Calculated properties

compound	symmetry	method	remark	result
monoclinic Ga$_2$B$_2$AsBi$_3$	C2, monoclinic	DFT (r2SCAN)	-	average distance from Ga to its 4 nearest neighbors 2.659 angstrom; average distance from B to its 4 nearest neighbors 2.338 angstrom
monoclinic Ga$_2$S$_3$	-	DFT (r2SCAN)	-	average distance from Ga to its 4 nearest neighbors 2.293 angstrom
monoclinic Al$_2$GaIn$_2$N$_5$	Cm, monoclinic	DFT (r2SCAN)	-	average distance from Ga to its 4 nearest neighbors 1.967 angstrom; average distance from In to its 4 nearest neighbors 2.147 angstrom
monoclinic AlGaInP$_2$As	Cm, monoclinic	DFT (r2SCAN)	-	average distance from Ga to its 4 nearest neighbors 2.419 angstrom; average distance from In to its 4 nearest neighbors 2.555 angstrom
tetragonal GaAlNaLiS$_4$	I-4, tetragonal	hybrid DFT (HSE06)	doubtful: two programs disagree under PBEsol	average distance from Ga to its 4 nearest neighbors 2.294 angstrom
monoclinic GaInB$_3$As$_5$	Cm, monoclinic	DFT (r2SCAN)	-	average distance from Ga to its 4 nearest neighbors 2.408 angstrom; average distance from B to its 4 nearest neighbors 2.143 angstrom
Ga4TeSeS2	Cm	r2SCAN+D3(BJ)	-	average distance from Ga to its 4 nearest neighbors 2.442 angstrom
orthorhombic GaAlCaTe$_4$	Ama2, orthorhombic	DFT (r2SCAN)	-	average distance from Ga to its 4 nearest neighbors 2.641 angstrom
CuGa2S3Br	Cm	DFT (r2SCAN)	-	average distance from Ga to its 4 nearest neighbors 2.305 angstrom
monoclinic Ga$_2$RbCsS$_4$	C2, monoclinic	DFT (r2SCAN)	-	average distance from Ga to its 4 nearest neighbors 2.288 angstrom
monoclinic Ga$_4$TeSe$_2$S	Cm, monoclinic	r2SCAN+D3(BJ)	-	average distance from Ga to its 4 nearest neighbors 2.467 angstrom
monoclinic GaInSTe	Pm, monoclinic	DFT-PBEsol	-	average distance from Ga to its 4 nearest neighbors 2.537 angstrom
monoclinic GaAl$_3$O$_6$	Cm, monoclinic	DFT (r2SCAN)	-	average distance from Ga to its 4 nearest neighbors 1.956 angstrom; average distance from Al to its 4 nearest neighbors 1.811 angstrom
monoclinic GaSc$_5$N$_6$	Cm, monoclinic	DFT (r2SCAN)	-	average distance from Ga to its 4 nearest neighbors 2.002 angstrom; average distance from Sc to its 4 nearest neighbors 2.101 angstrom